Calculated properties

[r2SCAN ΔSCF on r2SCAN+rVV10 geometries] clean (110) surface of tungsten, C atom (bonded to 3 H and C; 4.2 Å above the adsorbate-free surface's top heavy atom) of intact adsorbed ZnEt2, surface concentration Γ = 0.88 nm⁻² (remark: its lab check passed, but had no case like this; at best metastable, as a reacted form is lower; a charge-transfer final state, so the main line may lie higher): EB(C 1s) (EF = 0, calibrated to one experimental line) = 284.30 eV
[PBEsol ΔSCF on r2SCAN+rVV10 geometries] clean (111) surface of iridium, C atom (bonded to H and 2 C, and to Ir of the surface; one of 4 alike) of intact adsorbed CoCp2, surface concentration Γ = 0.98 nm⁻² (remark: its lab check passed, but had no case like this; partly dissociated, with a bond stretched by over 18%; may be in another magnetic state): EB(C 1s) (EF = 0, calibrated to one experimental line) = 283.82 eV
[PBEsol ΔSCF on r2SCAN+rVV10 geometries] hydroxylated m-HfO2(001) at a bridging OH coverage of 7.6 nm⁻², C atom (bonded to 3 F and C; C-F 1.33 to 1.37 Å, C-C 1.53 Å) of intact adsorbed hexafluoroacetylacetone (enol), surface concentration Γ = 0.95 nm⁻² (remark: its lab check passed, but had no case like this; at best metastable, as a reacted form is lower): EB(C 1s) (adsorbate-free surface E_vac = 0, calibrated to one experimental line) = 297.02 eV
[r2SCAN ΔSCF on r2SCAN+rVV10 geometries] hydroxylated α-Al2O3(0001) termination with 15.3 μ-OH/nm², C atom (in a molecule with no bond to the surface; bonded to 2 H, N and C; one of 2 alike) of intact adsorbed SiMe3(NEt2), surface concentration Γ = 0.73 nm⁻² (remark: its lab check passed, but had no case like this): EB(C 1s) (adsorbate-free surface E_vac = 0, calibrated to one experimental line) = 290.03 eV
[r2SCAN ΔSCF on r2SCAN+rVV10 geometries] hydroxylated m-ZrO2(-111) at a bridging OH coverage of 4.5 nm⁻², C atom (bonded to 2 H, C and Al; C-C 1.53 Å, C-Al 2.01 Å) of intact adsorbed AlEt3, surface concentration Γ = 0.75 nm⁻² (remark: its lab check passed, but had no case like this; a bond of the surface opens): EB(C 1s) (adsorbate-free surface E_vac = 0, calibrated to one experimental line) = 287.72 eV
[r2SCAN ΔSCF on r2SCAN+rVV10 geometries] a-InGaZnO4 with OH coverage of 6.9 nm⁻², C atom (in C4H13N2OZr; bonded to 3 H and N; one of 4 alike) of the adsorbed product of the step O-Zr(NMe2)3* + H2O → O-Zr(NMe2)2(OH)* + HNMe2 (earlier: Zr(NMe2)4 binds at O-H and loses NMe2 as HNMe2), surface concentration Γ = 0.86 nm⁻² (remark: its lab check passed, but had no case like this; one small patch, and a learned potential made the glass; the surface is metastable, as it has a lower form; the product may have lower forms): EB(C 1s) (adsorbate-free surface E_vac = 0, calibrated to one experimental line) = 290.58 eV
[PBEsol ΔSCF on r2SCAN+rVV10 geometries] dried a-SiO2 with strained, exposed Si atoms and 1.4 free OH groups per nm², C atom (bonded to 2 H and 2 C; C-C 1.52 to 1.54 Å) of intact adsorbed (benzene)(1,3-cyclohexadiene)ruthenium, surface concentration Γ = 0.69 nm⁻² (remark: its lab check passed, but had no case like this; one small patch, and a learned potential made the glass; the surface is metastable, as it has a lower form): EB(C 1s) (adsorbate-free surface E_vac = 0, calibrated to one experimental line) = 290.86 eV
[PBEsol ΔSCF on r2SCAN+rVV10 geometries] bare Cu(111), C atom (in CH3; bonded to 3 H, and to 3 Cu of the surface) of reacted CdMe2 (split into CH3Cd (on Cu) and CH3 (on Cu)), coverage 1.14 per nm² (remark: its lab check passed, but had no case like this; other products may be lower): EB(C 1s) (EF = 0, calibrated to one experimental line) = 283.74 eV
[PBEsol ΔSCF on r2SCAN+rVV10 geometries] bare Ge(100) p(2×2) surface with tilted dimers, C atom (in C4H10Ga; bonded to 3 H and C; one of 2 alike) of reacted GaEt3 (split into C4H10Ga (on Ge) and C2H5 (on Ge)), surface concentration Γ = 0.78 nm⁻² (remark: its lab check passed, but had no case like this; other products may be lower): EB(C 1s) (adsorbate-free surface E_vac = 0, calibrated to one experimental line) = 289.29 eV
[RPBE ΔSCF on r2SCAN+rVV10 geometries] 0.5 ML O(3-fold hollow)/Mo(110)-(2×1), C atom (in C3H7O; bonded to 3 H and C; one of 2 alike) of reacted Ti(OiPr)4 (split into C9H21O3Ti (on Mo and O) and C3H7O (on Mo)), surface concentration Γ = 0.55 nm⁻² (remark: its lab check passed, but had no case like this; other products may be lower): EB(C 1s) (EF = 0, calibrated to one experimental line) = 284.82 eV
[HSE06 ΔSCF on r2SCAN+rVV10 geometries] bare MgO(100), C atom (bonded to O and Mo, and to O of the surface) of intact adsorbed Mo(CO)6, coverage 0.71 per nm² (remark: its lab check passed, but had no case like this; a bond of the surface opens; less sure, as electrons probably drifted into a level that the hole pulls down): EB(C 1s) (adsorbate-free surface E_vac = 0, calibrated to one experimental line) = 291.71 eV